{"compound": "In diffusion in fcc Cu along the Σ3 (111) symmetric tilt grain boundary with tilt axis [11̄0]", "method": "RPBE", "remark": "the same calculation in r2SCAN missed its lab check", "activation energy including any defect formation (along [1-10]) [eV]": 1.43, "activation energy including any defect formation (along [11-2]) [eV]": 1.43, "activation energy in the easiest direction minus the bulk's [eV]": -0.03, "activation energy in the easiest direction minus the bulk's, plus the segregation energy [eV]": -0.02}
{"compound": "Mo diffusion along the Σ9 (221)[1-10] symmetric tilt grain boundary in fcc Rh", "method": "RPBE", "remark": "the same calculation in r2SCAN missed its lab check", "activation energy including any defect formation (along [1-10]) [eV]": 2.31, "activation energy including any defect formation (along [11-4]) [eV]": 2.31, "activation energy in the easiest direction minus the bulk's [eV]": -1.38, "activation energy in the easiest direction minus the bulk's, plus the segregation energy [eV]": -1.53}